{"formula": "TiAl2", "sg": "I41/amd", "xc": "GGA-PBE", "density of states within about 0.4 eV of the Fermi level [states/eV per atom]": 0.463}
{"formula": "BaAu5", "sg": "P6/mmm", "xc": "r²SCAN", "density of states within about 0.4 eV of the Fermi level [states/eV per atom]": 0.383}